With r2SCAN, we obtain for Gd2WO6 (gadolinium tungsten oxide) [P212121] a compression modulus of 142 GPa.
With r2SCAN, we obtain for Ti6C5Sb [P63/mmc] a compression modulus of 209 GPa.